Simulation summary

Formula  Symmetry  Case  Functional  Remark  Result
the reaction 5 Ti(CH3CH(CH3)O)4(g) + 6 SiH3Cl(g) → Ti5Si3(s) + 20 CH3C(CH3)O(g) + 3 SiH2Cl2(g) + 16 H2(g)  -  -  RPBE//rev-vdW-DF2  this method missed its lab check, putting depositions too far uphill  electronic reaction energy 23.56 eV; reaction free energy with each gas at 1 bar (200 °C) -0.16 eV; reaction free energy with each gas at 1 bar (300 °C) -4.33 eV; reaction free energy with each gas at 1 bar (400 °C) -8.52 eV
W  -  V(W)-mediated Mo(W) diffusion, path: the lowest for long-range travel  r2SCAN  a rival form or path lies close; the same calculation in PBEsol missed its lab check  lowest principal value of the saddle's elastic dipole less the ground state's orientation average (positive if it expands the crystal) -4.5 eV; middle principal value of the saddle's elastic dipole less the ground state's orientation average (positive if it expands the crystal) 4.6 eV; highest principal value of the saddle's elastic dipole less the ground state's orientation average (positive if it expands the crystal) 4.7 eV
Si–O bond-breaking reaction in NH₃-assisted aqueous hydrolysis of a low-k organosilicate, modeled by the Si(CH₃)₂(OH)-OSi(OH)₃ cluster  -  3 added explicit waters, c(etchant) = 1 mol/L, along the associative path  PBE0-D3(BJ)/SMD//B3LYP-D4  this method missed its lab check  Gibbs energy of the reactant complex relative to the separated reactants (25 °C) -0.3 kJ/mol; Gibbs energy of the intermediate relative to the separated reactants (adduct, 25 °C) 69.1 kJ/mol; Gibbs energy of the second transition state relative to the separated reactants (Si-O breaks, 25 °C) 87.6 kJ/mol; Gibbs energy of the product complex relative to the separated reactants (25 °C) 17.4 kJ/mol
In-Ga-Zn oxide (amorphous, 1:4:1 metal atomic ratio)  -  Ga atom (bonded to 4 O at 1.82 to 1.87 Å), defect-free, melt-quenched sample 7  HSE06 on r²SCAN geometries  such values missed their lab check; a learned potential made the glass  quadrupole coupling C_Q of ⁷¹Ga -4.4 MHz
beta-Ga₂O₃  -  Zr(Ga)–Li(Ga) center, charge +1, spin 1, on the Ga site with 4 O at a mean 1.84 Å and the Ga site with 6 O at a mean 2.00 Å, about C1 symmetry, nucleus: Ga with 6 O at 1.93 to 2.06 Å, 2.01 Å from the atom with the most spin  HSE06  the isotropic part lacks core polarization  principal ⁶⁹Ga hyperfine value (smallest in size) -32.6 MHz; principal ⁶⁹Ga hyperfine value (middle in size) -33.0 MHz; principal ⁶⁹Ga hyperfine value (largest in size) -34.1 MHz
the reaction CHC(O)CO* → CHC(C)O* + O* on Ir(100)  -  -  rev-vdW-DF2  this method missed its lab check  activation barrier from the adsorbed reactant 0.83 eV
amorphous In-Zn oxide (In:Zn = 2:1)  -  In atom (bonded to 6 O; 2.95 Å from the defect) at interstitial H (charge -1; as a hydroxyl; nearest metals Zn at 2.4 Å, Zn at 2.5 Å, Zn at 2.5 Å, Zn at 2.6 Å and In at 3.0 Å)  HSE06 on r²SCAN geometries  such values missed their lab check, which had only other elements; a learned potential made the glass; it may ionize in a larger cell; metals trap two of the electrons, and in HSE06 such forms are almost never as stable as charge +1  quadrupole coupling C_Q of ¹¹⁵In -273 MHz
dissociation of adsorbed (CH₃)₂NNH₂ into adsorbed CH₃N(CH₂)NH₂ and H on Br-precovered Mo(110) (5.3 Br atoms per nm²)  -  periodic surface cell of 1.12 square nanometres  optB88-vdW//rev-vdW-DF2  the same calculation in rev-vdW-DF2 missed its lab check on clean surfaces' barriers; any barrier to entering the layer is left out  energy of the transition state relative to the gas-phase reactant -0.59 eV
AlN  -  Zr(Al)–Sc(Al) center, -1 charge state, spin-1, near-Cs symmetry  r²SCAN on HSE06 geometries  -  net spin on all the Al atoms 0.28 electrons; net spin on all the N atoms 0.44 electrons; net spin on all the Sc atoms 0.46 electrons; net spin on all the Zr atoms 0.83 electrons
CoCl₂* → CoCl* + Cl* on H-precovered Co/Si-terminated CoSi(100) (15.4 H/nm²)  -  periodic surface cell of 1.17 square nanometres  harmonic transition-state theory on rev-vdW-DF2  this method missed its lab check on clean surfaces' barriers; the program warned about an electronic state; the barrier may be too high, as the path starts above the reactants' lowest state  log10 of the backward rate constant in s⁻¹ (300 °C, per site at unit coverages) 6.6
monoclinic ZrO₂  #14  Hf(Zr)–Ge(Zr) center, charge 0, atom: Hf with 7 O at 2.04 to 2.24 Å, part of the defect  r2SCAN  -  Bader charge of Hf (ground state) 2.65 e
4H-SiC  -  Ti(Si)–Be(Si) center, 4H polytype, charge 0, spin 1, on the hexagonal site of Si and the quasi-cubic site of Si, about Cs symmetry, nucleus: Be with 4 C at 1.79 to 2.05 Å, part of the defect, 2.04 Å from the atom with the most spin  PBEsol on HSE06 geometries  -  isotropic ⁹Be hyperfine coupling a 1.70 MHz; axial ⁹Be hyperfine coupling b (A∥ = a + 2b) 0.50 MHz; quadrupole coupling eQVzz/h of ⁹Be -1.07 MHz; net spin on the atom (in its Voronoi cell) 0.093 electrons